Crystal, Space group, Case, Theory, Remark, Result
the reaction Ir(Me-amd)(CO)2(g) → Ir(s) + 11/4 C(s) + CO2(g) + N2(g) + 9/4 CH4(g), -, "Me-amd: N,N'-dimethylacetamidinate", r2SCAN+rVV10//rev-vdW-DF2, "this method missed its lab check, putting depositions too far uphill", electronic reaction energy -2.84 eV; reaction free energy with each gas at 1 bar (200 °C) -4.79 eV; reaction free energy with each gas at 1 bar (300 °C) -5.15 eV; reaction free energy with each gas at 1 bar (400 °C) -5.50 eV
3C-SiC, F-43m, "P on Si's site next to a vacancy of C, in its lowest form at each charge", r²SCAN, not checked against measurements, "relaxation volume (charge +1, Fermi level at the valence band top) -1.8 Å³; relaxation volume (charge +1, Fermi level at the conduction band bottom) -2.3 Å³; slope of the formation energy with tensile biaxial strain in the (001) plane (charge +1, Fermi level at the valence band top) 34 meV/%; slope of the formation energy with tensile strain under uniaxial stress along [110] (charge +1, Fermi level at the valence band top, minimum over orientations) -65 meV/%; slope of the formation energy with tensile strain under uniaxial stress along [110] (charge +1, Fermi level at the valence band top, maximum over orientations) 101 meV/%"
the reaction Mo(N(CH3)2)(NH)* → Mo(N(CH3)2)N* + H* on Mo/N-terminated β-Mo2N(001), -, -, harmonic transition-state theory on rev-vdW-DF2, this method missed its lab check on barriers, "log10 of the forward rate constant in s⁻¹ (200 °C) 1.4; log10 of the forward rate constant in s⁻¹ (300 °C) 3.4; log10 of the forward rate constant in s⁻¹ (400 °C) 4.9; log10 of the backward rate constant in s⁻¹ (300 °C, per site at unit coverages) 3.6"
gaseous Nb(NtBu), -, name: (tert-butylimido)niobium, ωB97M-V//ωB97X-D3(BJ), -, ground-state spin multiplicity 4
clean tungsten (110) surface, -, "reaction Mo(C6H6)2 → C12H11Mo* + H* (by C-H scission) at a full inhibitor layer of acetic acid (bound by AcOH → C2H3O2* + ½ H2; 7.4 per nm²), simulation cell cross-section 1.48 nm²", optB88-vdW//r2SCAN+rVV10, "not checked against measurements; from a constrained structure, not a true saddle; the inhibitors move aside, over an unknown barrier", activation barrier (from the adsorbed state) 7.12 eV
extra Zn atom in methyl-doped organosilicate glass (SiCOH) at one CH3 to three Si, -, averaged over cells with only the lowest-energy site of each counted, r2SCAN+rVV10 on r2SCAN geometries, not checked against measurements; the glass is a bond-switching model, transition level above valence band (+2/+1) 2.14 eV; transition level above valence band (+1/0) 2.20 eV
wurtzite CdSe, P63mc, Co interstitial, DD-RSH-CAM, "a lower state may be missing; spin-orbit coupling matters here, and is left out; less sure for a partly filled d or f shell; this method missed its lab check", transition level above valence band (+2/+1) 1.92 eV; transition level below conduction band (+2/+1) 0.18 eV
"EtI adsorbed on hydroxylated α-Al2O3(0001), with 15.3 bridging OH per nm²", -, "adsorbed as the whole molecule, 0.73 per square nanometre", r2SCAN+rVV10, -, deformation energy of the surface 0.03 eV; deformation energy of the adsorbate 0.00 eV; interaction energy of the deformed adsorbate and surface -0.56 eV; nonlocal dispersion term of the adsorption energy -0.26 eV
O-precovered Rh(111) (7.9 × 10¹⁴ O cm⁻²): H2* → 2 H*, -, cell cross-section 1.01 nm^2, harmonic transition-state theory on RPBE//rev-vdW-DF2, "the layer rearranges into a higher form than its reference, and a lower one may exist; the search may have missed a lower arrangement of the layer; getting through the layer probably has a higher barrier", "log10 of the forward rate constant in s⁻¹ (200 °C) 6.0; log10 of the forward rate constant in s⁻¹ (300 °C) 6.7; log10 of the forward rate constant in s⁻¹ (400 °C) 7.2; log10 of the backward rate constant in s⁻¹ (300 °C, per site at unit coverages) 9.2; log10 of the reaction probability per collision from the gas (300 °C, if the layer doesn't block it) -5.7"
C on O's site in a stack of amorphous Al2O3 between W(110) electrodes with 6.2 more O per nm², -, "1.2 Å from the electrode's outer plane at interface 1, at a site bonded to 1 Al + 3 W, 8.8×10¹³ per cm²", r²SCAN, one site in one model; not checked against measurements, formation energy at the electrode's Fermi level (against graphite and O2 molecules) 4.35 eV
interstitial oxygen in amorphous indium gallium zinc oxide (In:Ga:Zn = 1:4:1), -, "site whose q = 0 optimized structure is a peroxide, cation distances 1.90 Å (Ga) and 2.00 Å (Zn) for one O, 2.00 and 2.18 Å (both Ga) for the other", HSE06 (relaxed in HSE06), "a learned potential made the glass; not checked against measurements, and a related check on crystals missed; one site in one model", effective correlation energy U 0.10 eV
ferroelectric LiNbO3, R3c, interstitial Ta, DD-RSH-CAM, this charge state isn't settled, "distance from the Ta atom to its nearest neighbour, O (charge +3) 1.99 Å; distance from the Ta atom to its nearest neighbour, O (charge +1) 2.00 Å"